DFT results

Ir2AgZn9 (P4/mmm), Cd substituting for Zn (site 1 of 4), 1 in 36 | DFT-PBEsol | substitution energy 0.23 eV
triclinic BaCaRu₂O₈ (#2), N incorporated on the O sublattice (N_O) (4-fold site), sublattice concentration 1/24 | DFT-PBEsol | substitution energy 2.59 eV
hexagonal Sc₁₀Sb₃Te₃ (#189), Bi incorporated on the Sc sublattice (Bi_Sc) (next to 3 Sb, 2 Sc and 3 Te), sublattice concentration 1/20 | DFT-r2SCAN | substitution energy 2.07 eV
monoclinic In₈P₃As₅ (#8), Hg incorporated on the In sublattice (Hg_In) (site 6 of 6), sublattice concentration 1/16 | DFT-r2SCAN | substitution energy 1.59 eV
trigonal MgHg₂Zn₃Te₆ (#156), Cd incorporated on the Hg sublattice (Cd_Hg) (site 2 of 2), sublattice concentration 1/8 | PBEsol+D3 (remark: doubtful: it includes the strain energy of another functional's geometry) | substitution energy -0.37 eV
tetragonal VPtAl₂ (#123), Au incorporated on the Pt sublattice (Au_Pt), sublattice concentration 1/8 | SOGGA | substitution energy 1.05 eV
rhombohedral Sr₄SnO₆ (#167), Pb incorporated on the Sn sublattice (Pb_Sn), sublattice concentration 1/4 | DFT-HSE06 | substitution energy 2.84 eV
Sc4AsTe3 (Cmmm), Si substituting for As, 1 in 4 | DFT-HSE06 | substitution energy 1.17 eV